[rev-vdW-DF2//r²SCAN+rVV10] bare TiN(100) surface, tricarbonyl(cycloheptatriene)molybdenum adsorbed on a full inhibitor layer of acetylacetone (enol) (bound by Hacac → C5H7O2* + ½ H2; 3.4 per nm²), less one molecule per cell,, 1.78 nm² cell (remark: not checked against measurements): molecular adsorption energy (negative if bound) = -0.25 eV
[optB88-vdW//r²SCAN+rVV10] OH-covered m-HfO2(-111) (terminal hydroxyls: 2.3 nm⁻², bridging hydroxyls: 2.3 nm⁻²), MoCl5 adsorbed on a full inhibitor layer of (dimethylamino)trimethylsilane (bound by SiMe3(NMe2) + H* → SiC3H9* + C2H7N; 3.1 per nm²), 1.31 nm² cell (remark: not checked against measurements): molecular adsorption energy (negative if bound) = -0.56 eV
[rev-vdW-DF2//r²SCAN+rVV10] clean (110) facet of W, SiH2I2 adsorbed on a full inhibitor layer of butanethiol (bound by BuSH → C4H9S* + ½ H2; 6.1 per nm²), less one molecule per cell,, 1.48 nm² cell (remark: not checked against measurements; the reference layer relaxed to a lower form): molecular adsorption energy (negative if bound) = -0.38 eV
[rev-vdW-DF2//r²SCAN+rVV10] a-SiO2 with an OH site density of 4.1 sites/nm², trihydrido(trimethylamine)aluminium adsorbed on a full inhibitor layer of (dimethylamino)trimethylsilane (bound by SiMe3(NMe2) + H* → SiC3H9* + C2H7N; 2.8 per nm²), less one molecule per cell,, 1.45 nm² cell (remark: not checked against measurements; one patch of a glass that a learned potential made; the slab has a lower form): molecular adsorption energy (negative if bound) = -0.60 eV
[rev-vdW-DF2//r²SCAN+rVV10] bare Co(0001), dicarbonyl(cyclopentadienyl)cobalt adsorbed, 0.84 nm² cell (remark: this method missed its lab check on desorption): molecular adsorption energy (negative if bound) = -2.54 eV
[rev-vdW-DF2//r²SCAN+rVV10] 0.50 ML O/Mo(110) in the (2×1) phase (3-fold hollow sites), MoCl5 adsorbed on a full inhibitor layer of (dimethylamino)trimethylsilane (bound by SiMe3(NMe2) → SiC3H9* + C2H6N*; 1.1 per nm²), less one molecule per cell,, 1.82 nm² cell (remark: not checked against measurements): molecular adsorption energy (negative if bound) = -2.29 eV
[rev-vdW-DF2//r²SCAN+rVV10] H/Si(110) (1 H on each first-layer Si), Mo(CO)6 adsorbed, 1.25 nm² cell (remark: not checked against measurements): molecular adsorption energy (negative if bound) = -0.30 eV
[optB88-vdW//r²SCAN+rVV10] clean (111) facet of Cu, HfCl4 adsorbed on a full inhibitor layer of benzoic acid (bound by PhCOOH → C7H5O2* + ½ H2; 5.4 per nm²), less one molecule per cell,, 1.48 nm² cell (remark: not checked against measurements): molecular adsorption energy (negative if bound) = -0.47 eV
[r²SCAN+rVV10] clean (0001) facet of Ru, tricarbonyl(trimethylenemethane)ruthenium adsorbed on a full inhibitor layer of 1,2-ethanedithiol (bound by ethanedithiol → C2H5S2* + ½ H2; 3.2 per nm²), less one molecule per cell,, 1.57 nm² cell (remark: not checked against measurements; the inhibitors move aside, over an unknown barrier): molecular adsorption energy (negative if bound) = -3.00 eV
[optB88-vdW//r²SCAN+rVV10] bare (001) face of TiSi2 in the C54 structure (Strukturbericht notation), MoCl5 adsorbed on a full inhibitor layer of bis(dimethylamino)dimethylsilane (bound by SiMe2(NMe2)2 → SiC4H12N* + C2H6N*; 1.3 per nm²), 1.57 nm² cell (remark: not checked against measurements; includes a rearrangement of the surface; the inhibitors move aside, over an unknown barrier; the slab has a lower form): molecular adsorption energy (negative if bound) = -5.49 eV
[rev-vdW-DF2//r²SCAN+rVV10] a-Al2O3 with an OH site density of 7.2 sites/nm², bis(acetylacetonato)dioxomolybdenum adsorbed, 2.22 nm² cell (remark: not checked against measurements; includes a surface proton's move; one patch of a glass that a learned potential made; the slab has a lower form): molecular adsorption energy (negative if bound) = -1.88 eV
[r²SCAN+rVV10] a-MoO3 surface (4.1 OH nm⁻²) representing the native oxide of molybdenum, H2 adsorbed on a full inhibitor layer of bis(dimethylamino)dimethylsilane (bound by SiMe2(NMe2)2 + H* → SiC4H12N* + C2H7N; 2.0 per nm²), 1.46 nm² cell (remark: this method missed its lab check on layers' densities and losses; one patch of a glass that a learned potential made): molecular adsorption energy (negative if bound) = -0.14 eV
[r²SCAN+rVV10] Cu2O(100), 5.6 bridging OH per nm², as native-oxide model for Cu, with O-WF5* from WF6 + O-H* → O-WF5* + HF, H2 adsorbed, 1.43 nm² cell (remark: not checked against measurements): molecular adsorption energy (negative if bound) = -0.10 eV
[r²SCAN+rVV10] bare NiSi(010), in the setting Pnma, whose b is the shortest axis, bis(ethylcyclopentadienyl)ruthenium adsorbed on a full inhibitor layer of aniline (bound by aniline → C6H6N* + H*; 2.7 per nm²), less one molecule per cell,, 1.13 nm² cell (remark: not checked against measurements; crowded by its periodic images; the slab has a lower form): molecular adsorption energy (negative if bound) = -1.25 eV
[optB88-vdW//r²SCAN+rVV10] disordered RuO2 on Ru(0001) with an OH density of 3.8 nm⁻² (ruthenium native-oxide model), tricarbonyl(trimethylenemethane)ruthenium adsorbed on a full inhibitor layer of acetylacetone (enol) (bound by Hacac + OH* → C5H7O2* + H2O; 2.5 per nm²), 1.57 nm² cell (remark: not checked against measurements; its electronic state is in doubt; one patch of a glass that a learned potential made): molecular adsorption energy (negative if bound) = -1.16 eV
[HSE06-D3(BJ)//r²SCAN+rVV10] a-Si3N4 with 4.3 NH2/nm² and 4.3 NH/nm², MoO2Cl2 adsorbed on a full inhibitor layer of octylphosphonic acid (bound by OctPO3H2 + NH2* → PC8H18O3* + NH3; 4.3 per nm²), 1.16 nm² cell (remark: not checked against measurements; one patch of a glass that a learned potential made; the slab has a lower form): molecular adsorption energy (negative if bound) = -0.44 eV
[optB88-vdW//r²SCAN+rVV10] clean (111) facet of Ir, MoCl5 adsorbed on a full inhibitor layer of (dimethylamino)trimethylsilane (bound by SiMe3(NMe2) → SiC5H14N* + ½ H2; 1.9 per nm²), 1.59 nm² cell (remark: not checked against measurements; it binds more strongly between the inhibitors; the adsorbed precursor is ionized, so this holds only at about one per cell): molecular adsorption energy (negative if bound) = -1.61 eV